Simulation summary

1. trigonal SSe5Sn2Ta (P3m1, trigonal), under biaxial strain of -0.75% in the (0001) plane: r²SCAN+D3(BJ) density of electronic states g(E) within roughly 0.2 eV on either side of the Fermi level 0.258 states/eV per atom, energy relative to the unstrained structure 1.342 meV/atom, average in-plane normal stress (+ tensile, − compressive) -1.180 GPa